{"formula": "WIrRh", "sg": "P21/m", "case": "(010) surface, 4.3 Å film", "xc": "DFT (PBEsol)", "calculated band-gap energy [eV]": 0.00}
{"formula": "NaLiZnSe2", "sg": "C2/m", "case": "(110) surface, 7.6 Å film", "xc": "HISS", "calculated band-gap energy [eV]": 3.54}